DFT results

According to r2SCAN+rVV10, manganese vanadium selenide (Mn₂VSe₆) (C2/m, #12) (temperature: 600 K) has a phonon frequency below which 50% of the heat is carried of 41 cm⁻¹ and a phonon frequency below which 90% of the heat is carried of 91 cm⁻¹.